the fourth transition state in the aqueous cleavage of the Si-O bond of SiF-O at a corner of the prism Si6O9, on the edge between its two triangles, whose other corners bear H (a cluster model of SiO2) by HF, 3 further explicit waters, etchant at 1 mol/L, associative path; at this point: Si-O breaks
functional: ωB97M-V/SMD//B3LYP-D4
WBI(Si–O_leaving): 0.03
IAO partial charge of the central Si: 1.98 e
leaving O atom charge (IAO): -0.92 e

fourth transition state in the aqueous cleavage of the Si-O bond of SiF3-OSn(OH)3 (a cluster model of a silicate of Sn) by HF2⁻, 3 further explicit waters, etchant at 1 mol/L, associative path; at this point: 2 H transfers
functional: ωB97M-V/SMD//B3LYP-D4
WBI(Si–O_leaving): 0.43
IAO partial charge of the central Si: 1.97 e
leaving O atom charge (IAO): -0.84 e

first activated complex formed as HF splits the silicon–oxygen bond of SiF3-OSi(OH)3 (a cluster mimicking SiO2) in aqueous solution, 2 further explicit waters, etchant at 1 mol/L, associative path; at this point: Si-F forms and H transfer
functional: ωB97M-V/SMD//B3LYP-D4
WBI(Si–O_leaving): 0.77
IAO partial charge of the central Si: 2.09 e
leaving O atom charge (IAO): -1.02 e
bond order (Wiberg) of the nascent Si–F bond: 0.19

first intermediate in the aqueous cleavage of the Si-O bond of Si(OSiH3)(OH)F-OSiH3 (a cluster model of SiO2) by F⁻ with NH4⁺, 3 further explicit waters, etchant at 1 mol/L, its parts already together, associative path; at this point: adduct
functional: ωB97M-V/SMD//B3LYP-D4
WBI(Si–O_leaving): 0.65
IAO partial charge of the central Si: 1.93 e
leaving O atom charge (IAO): -1.01 e